compound; case; functional; remark; result
reaction Al(acac)(CH3)2* → Al(acac)(CH3)* + CH3* on Mo(111); acac: acetylacetonate; harmonic transition-state theory on rev-vdW-DF2; this method missed its lab check on barriers; "log10 of the rate constant of the forward reaction in s⁻¹ at 200 °C 7.6; log10 of the rate constant of the forward reaction in s⁻¹ at 300 °C 8.7; log10 of the rate constant of the forward reaction in s⁻¹ at 400 °C 9.4; log10 of the reverse reaction rate per site in s⁻¹ at unit coverages and 300 °C 2.6; log10 of the reactive sticking probability at 300 °C 0.0"
Rh on Cu's site in amorphous Cu50Zr50; mean over sites; PBEsol on r2SCAN geometries; "not checked against measurements; a learned potential made the glass; sites were chosen for an easy hop of the host's atom"; defect-pair binding energy with a neighbouring V_Cu (positive: attractive, negative: repulsive) 0.14 eV